According to PBEsol on r2SCAN geometries, Ti on Al's site (2.2 Å into the amorphous Al2O3 from the electrode's outer plane; nearest its centre are Ti at 0.0 Å, O at 1.8 Å and O at 2.0 Å) in a stack of amorphous Al2O3 between TiN(001) electrodes with 5.2 more O per nm² (remark: atoms' shifts narrowly missed their lab check; one small model of the interface; the stack has a lower, rebuilt form) has an initial-state Al 2p binding-energy shift caused by the defect (one atom 3.0 Å from the defect's centre, the higher in value of 2 sorts there) of 0.25 eV, an initial-state Ti 2p binding-energy shift caused by the defect (mean over 2 atoms 3.1 Å from the defect's centre, the lower in value of 2 sorts there) of 0.00 eV, an initial-state Ti 2p binding-energy shift caused by the defect (mean over 2 atoms 3.1 Å from the defect's centre, the higher in value of 2 sorts there) of 0.06 eV, an initial-state O 1s binding-energy shift caused by the defect (mean over 2 atoms 3.2 Å from the defect's centre) of 0.17 eV and an initial-state Al 2p binding-energy shift caused by the defect (one atom 3.3 Å from the defect's centre) of 0.07 eV.
At the r²SCAN level, the 99 O atoms in a-InGaZnO (In:Ga:Zn = 1:2:1) (melt-quench model no. 6, without defects) (remark: not checked against measurements; a learned potential made the glass) shows a standard deviation over atoms of the initial-state O 1s shift of 0.37 eV, a lowest initial-state O 1s binding-energy shift (relative to their mean) of -0.92 eV and a highest initial-state O 1s binding-energy shift (relative to their mean) of 1.08 eV.
According to r2SCAN+rVV10, a C atom (bonded to O and Co; C-O 1.14 Å, C-Co 1.78 Å) of intact adsorbed Co(CO)3(NO) on surface-hydroxylated m-HfO2(-111) (2.3 OH_t and 2.3 OH_br per nm²) (surface coverage 0.76 nm⁻²) (remark: a bond of the surface opens) has a height above the adsorbate-free surface's top heavy atom of 3.1 Å.
According to rev-vdW-DF2, (CH3)3CNH2 adsorbed on Ir(111) precovered with 2.5 Me-amd per nm² (1.61 nm² cell, Me-amd: N,N'-dimethylacetamidinate) has a net Bader charge on the adsorbate of 0.15 e, a work function change on adsorption of -0.22 eV and a highest harmonic wavenumber of the adsorbate of 3317 cm-1.